{"formula": "TiN(111) fully covered by NH groups sitting where the next N atoms would be", "case": "reaction N-H* + HfCp(NMe2)3 → N-Hf(NMe2)3* + CpH (HfCp(NMe2)3 = (cyclopentadienyl)tris(dimethylamido)hafnium), 0.93 nm² supercell, gas pressure 10 Pa", "xc": "transition-state theory on rev-vdW-DF2//r2SCAN+rVV10", "remark": "this method missed its lab check on sticking probabilities; crowded by its periodic images; with estimated vibrations", "log10 of the first-order rate constant for reaction of the adsorbed species, in s⁻¹, at 250 °C": -11.0}
{"formula": "Cu (111), bare", "case": "reaction AlH3(NMe3) → AlH3* + NMe3* (AlH3(NMe3) = trihydrido(trimethylamine)aluminium) at a full inhibitor layer of butanethiol (bound by BuSH → C4H9S* + ½ H2; 6.1 per nm²), less one molecule per cell,, 1.48 nm² supercell, gas pressure 10 Pa", "xc": "transition-state theory on optB88-vdW//r2SCAN+rVV10", "remark": "not checked against measurements; a higher saddle may lie on the way; from a constrained structure, not a true saddle; the top may be a constrained point on the way into the layer; with estimated vibrations", "log10 of the first-order rate constant for reaction of the adsorbed species, in s⁻¹, at 250 °C": 9.1}
{"formula": "amorphous SiO2 with 4.1 OH per nm²", "case": "reaction O-[C3H9Si]* + Cu(dmap)2 → O-Cu(dmap)* + [C3H9Si]dmap (Cu(dmap)2 = bis(1-dimethylamino-2-propoxo)copper) at a full inhibitor layer of (dimethylamino)trimethylsilane (bound by SiMe3(NMe2) + H* → SiC3H9* + C2H7N; 2.8 per nm²), 1.45 nm² cell, gas at 10 Pa", "xc": "transition-state theory on rev-vdW-DF2//r2SCAN+rVV10", "remark": "not checked against measurements; an unconfirmed saddle; crowded by its periodic images; one patch of a glass that a learned potential made; the slab has a lower form; with estimated vibrations", "log10 of the first-order rate constant for reaction of the adsorbed species, in s⁻¹, at 250 °C": -14.8}
{"formula": "W (110), bare", "case": "reaction [C3H4F3S]* + Hf(NMe2)4 → NMe2* + [C3H4F3S]Hf(NMe2)3 (Hf(NMe2)4 = tetrakis(dimethylamido)hafnium) at a full inhibitor layer of CF3C2H4SH (bound by CF3C2H4SH → C3H4SF3* + ½ H2; 6.1 per nm²), 1.48 nm² supercell, gas pressure 10 Pa", "xc": "transition-state theory on rev-vdW-DF2//r2SCAN+rVV10", "remark": "not checked against measurements; an inhibitor lifts off the surface, over an unknown barrier; from a constrained structure, not a true saddle; with estimated vibrations", "log10 of the first-order rate constant for reaction of the adsorbed species, in s⁻¹, at 250 °C": -87.2}
{"formula": "a-HfO2 with a surface OH coverage of 6.7 per nm²", "case": "reaction [C6H5N]H* + Y(MeCp)3 → [C6H5N]Y(MeCp)2* + MeCpH (Y(MeCp)3 = tris(methylcyclopentadienyl)yttrium) at a full inhibitor layer of aniline (bound by aniline + OH* → C6H6N* + H2O; 4.2 per nm²), 1.19 nm² supercell, gas pressure 10 Pa", "xc": "transition-state theory on optB88-vdW//r2SCAN+rVV10", "remark": "not checked against measurements; from a constrained structure, not a true saddle; one patch of a glass that a learned potential made; with estimated vibrations", "log10 of the first-order rate constant for reaction of the adsorbed species, in s⁻¹, at 250 °C": -23.4}
{"formula": "Si(100)-(2×1), with one H on each dimer atom", "case": "reaction Hf(OiPr)4 → HfC12H28O4(H)* (in which the surface's Si-H bond parts, with what it took from the surface in brackets; Hf(OiPr)4 = tetraisopropoxohafnium), 2.36 nm² cell, gas at 10 Pa", "xc": "transition-state theory on rev-vdW-DF2//r2SCAN+rVV10", "remark": "this method missed its lab check on sticking probabilities; with estimated vibrations", "log10 of the first-order rate constant for reaction of the adsorbed species, in s⁻¹, at 250 °C": 3.0}
{"formula": "hydroxylated (0001) face of hexagonal La2O3 at an areal OH density of 10.0 nm⁻²", "case": "reaction HfCl4 → HfCl3* + Cl* at a full inhibitor layer of aniline (bound by aniline + OH* → C6H6N* + H2O; 3.3 per nm²), less one molecule per cell,, 1.20 nm² supercell, gas pressure 10 Pa", "xc": "transition-state theory on HSE06-D3(BJ)//r2SCAN+rVV10", "remark": "not checked against measurements; from a constrained structure, not a true saddle; the inhibitors move aside, over an unknown barrier; the slab has a lower form; the surface has many forms, and lower ones may exist; with estimated vibrations", "log10 of the first-order rate constant for reaction of the adsorbed species, in s⁻¹, at 250 °C": 9.0}
{"formula": "amorphous Al2O3 surface with 7.2 F atoms per nm²", "case": "reaction F* + Hf(MeCp)2Me(OMe) → Me* + Hf(MeCp)2F(OMe) (Hf(MeCp)2Me(OMe) = methoxo(methyl)bis(methylcyclopentadienyl)hafnium), 2.22 nm² supercell, gas pressure 10 Pa", "xc": "transition-state theory on optB88-vdW//r2SCAN+rVV10", "remark": "r2SCAN+rVV10 missed its lab check on sticking probabilities; a lower path may exist; an unconfirmed saddle; one patch of a glass that a learned potential made; the slab has a lower form; with estimated vibrations", "log10 of the first-order rate constant for reaction of the adsorbed species, in s⁻¹, at 250 °C": -2.5}
{"formula": "amorphous MoO3 with 4.1 OH/nm² (model of the native oxide on Mo)", "case": "reaction Ru(tmm)(CO)3 → Ru(tmm)(CO)2* + CO (Ru(tmm)(CO)3 = tricarbonyl(trimethylenemethane)ruthenium) at a full inhibitor layer of bis(dimethylamino)dimethylsilane (bound by SiMe2(NMe2)2 + H* → SiC4H12N* + C2H7N; 2.0 per nm²), 1.46 nm² supercell, gas pressure 10 Pa", "xc": "transition-state theory on HSE06-D3(BJ)//r2SCAN+rVV10", "remark": "not checked against measurements; a structure isn't fully relaxed; from a constrained structure, not a true saddle; one patch of a glass that a learned potential made; with estimated vibrations", "log10 of the first-order rate constant for reaction of the adsorbed species, in s⁻¹, at 250 °C": -6.6}
{"formula": "a-InGaZnO4 with a surface OH coverage of 6.9 per nm²", "case": "reaction Hf(OtBu)4 → Hf(OtBu)3* + OtBu* (with one of the surface's OH pulled off it and onto the Hf in the product's settled form; Hf(OtBu)4 = tetrakis(tert-butoxo)hafnium), 2.33 nm² supercell, gas pressure 10 Pa", "xc": "transition-state theory on rev-vdW-DF2//r2SCAN+rVV10", "remark": "this method missed its lab check on sticking probabilities; a lower path may exist; includes a rearrangement of the surface; one patch of a glass that a learned potential made; the adsorbed molecule has a nearly broken bond; the slab has a lower form; with estimated vibrations", "log10 of the first-order rate constant for reaction of the adsorbed species, in s⁻¹, at 250 °C": -1.9}
{"formula": "Ru (0001), bare", "case": "reaction [C8H18O3P]H* + HfCp(NMe2)3 → [C8H18O3P]Hf(C5H5)(NMe2)2* + HNMe2 (HfCp(NMe2)3 = (cyclopentadienyl)tris(dimethylamido)hafnium) at a full inhibitor layer of octylphosphonic acid (bound by OctPO3H2 → PC8H18O3* + ½ H2; 5.7 per nm²), 1.57 nm² supercell, gas pressure 10 Pa", "xc": "transition-state theory on rev-vdW-DF2//r2SCAN+rVV10", "remark": "not checked against measurements; a lower path may exist; a structure isn't fully relaxed; an inhibitor lifts off the surface, over an unknown barrier; from a constrained structure, not a true saddle; with estimated vibrations", "log10 of the first-order rate constant for reaction of the adsorbed species, in s⁻¹, at 250 °C": -102.2}
{"formula": "bare C54-TiSi2(001)", "case": "reaction [C4H9S]* + Hf(NMe2)4 → NMe2* + [C4H9S]Hf(NMe2)3 (Hf(NMe2)4 = tetrakis(dimethylamido)hafnium) at a full inhibitor layer of butanethiol (bound by BuSH → C4H9S* + H*; 5.1 per nm²), less one molecule per cell,, 1.57 nm² cell, gas at 10 Pa", "xc": "transition-state theory on optB88-vdW//r2SCAN+rVV10", "remark": "not checked against measurements; from a constrained structure, not a true saddle; the slab has a lower form; the true top may be higher; with estimated vibrations", "log10 of the first-order rate constant for reaction of the adsorbed species, in s⁻¹, at 250 °C": -15.0, "log10 of the reactive sticking coefficient at 250 °C": -25.4}